Computed values

## scandium oxyiodide (ScOI) in C2/m
HSE06+D3 results
computed VBM–CBM gap: 3.12 eV

## Cd5S3SeTe (010) surface in Imm2, 8.5 Å film
HISS results
computed VBM–CBM gap: 2.15 eV

## TiMnS4 in P2/m, sheet, 2 layers
PBEsol+SOC results
computed VBM–CBM gap: 0.00 eV

## Au2BaS3SeSn in P1
hybrid DFT (HSE06) results
computed VBM–CBM gap: 1.84 eV

## HfO5Y2 (001) surface in Cmcm, 16.1 Å film
DFT (PBEsol) results
computed VBM–CBM gap: 3.15 eV

## AlAs5B4InSb in Cm
hybrid DFT (HSE06) results
computed VBM–CBM gap: 0.00 eV

## AlCuMnPt (110) surface in F-43m, 6.4 Å film
vdW-DF-cx results
computed VBM–CBM gap: 0.00 eV

## CoGeSn (110) surface in F-43m, 18.7 Å film
hybrid DFT (HSE06) results
computed VBM–CBM gap: 0.00 eV

## YFeF6 in Fm-3m, (001) surface, 12.3 Å film
hybrid DFT (HSE06) results
computed VBM–CBM gap: 4.11 eV

## TiNi3Zn2 in P-3m1, (10-10) surface, 7.1 Å film
BEEF-vdW results
computed VBM–CBM gap: 0.00 eV

## Mo2RhV3 (101) surface in P4/mmm, 5.7 Å film
hybrid DFT (HSE06) results
computed VBM–CBM gap: 0.00 eV

## CuIr2Nb, slab cut parallel to the (100) plane, about 8 Å thick ({110} on the underlying tetragonal axes), with Zn for the outermost Cu
hybrid DFT (HSE06) results
computed VBM–CBM gap: 0.00 eV

## ScNi3Ga2 in P63/mmc, (10-10) surface, 3.5 Å film
r2SCAN+rVV10 results
computed VBM–CBM gap: 0.00 eV

## scheelite-type IO4Rb (001) surface, 6.5 Å film
DFT (PBEsol) results
computed VBM–CBM gap: 2.55 eV

## YAuCuSi2 in I-4m2, (100) surface, 6.1 Å film
HSEsol results
computed VBM–CBM gap: 0.00 eV

## BrF2KPb (110) surface in Cmcm, 10.8 Å film
hybrid DFT (HSE06) results
computed VBM–CBM gap: 4.98 eV